r²SCANh predicts that Ba3Er2P4S16 [Pbcn] has a formation energy of -1.41 eV/atom.